| crystal | symmetry | case | functional | mean atomic volume [Å³/atom] |
|---|---|---|---|---|
| SiGe | Pmma | - | DFT-PBE | 22 |
| Bi2S2Se | P-3m1 | - | PET-OMat-S+D3(BJ) (machine-learned potential) | 33 |
| MgSc2GeO6 | P21/c | at 10 GPa | rigid-ion Morse (force field) | 10 |
| WSnSi | Cm | - | PET-OMAD-S (machine-learned potential) | 16 |